First-principles data

crystal	symmetry	system	theory	remark	result
Ta2Mo2SSe7	P3m1	neutral vacant Ta site (next to 3 S and 3 Se), 36-atom cell	rVV10	-	near-Fermi-level density of states (DOS, window half-width ≈ 0.4 eV) 0.285 states/eV per atom
ε-AuSn2	-	Ga-for-Sn substitution (site 1 of 2), 1 in 16	DFT-PBEsol	doubtful: the average over energy may be far from the value at the Fermi level itself, and can even change the other way	near-Fermi-level density of states (DOS, window half-width ≈ 0.4 eV) 0.359 states/eV per atom
costibite cobalt antimony sulfide	Pmn21	Mn-for-Co substitution, 1 in 8	DFT-r2SCAN	-	near-Fermi-level density of states (DOS, window half-width ≈ 0.4 eV) 0.230 states/eV per atom; spin polarization ratio near the Fermi energy -35.21 %; total magnetization of the cell 1.584 μB; highest spin magnetic moment among all atomic sites 2.023 μB
Ni3IrSi4	Pm	Ga substituting for Si (site 4 of 4), 1 in 16	DFT-PBEsol	-	near-Fermi-level density of states (DOS, window half-width ≈ 0.4 eV) 0.287 states/eV per atom
PbZrSeS2	Pm	-	DFT-PBE	doubtful: the average over energy may be far from the value at the Fermi level itself, and can even change the other way	near-Fermi-level density of states (DOS, window half-width ≈ 0.4 eV) 0.243 states/eV per atom
Nb4AsP3	C2	-	DFT (LDA)	doubtful: the average over energy may be far from the value at the Fermi level itself, and can even change the other way	near-Fermi-level density of states (DOS, window half-width ≈ 0.4 eV) 0.281 states/eV per atom
Hf6TaC7	C2/m	B-for-C substitution (site 3 of 4), 7.14% B	DFT-PBE	-	near-Fermi-level density of states (DOS, window half-width ≈ 0.4 eV) 0.184 states/eV per atom
Si2CGe	P3m1	B-for-C substitution (site 2 of 2), 12.5% B	DFT-PBE	doubtful	near-Fermi-level density of states (DOS, window half-width ≈ 0.4 eV) 0.121 states/eV per atom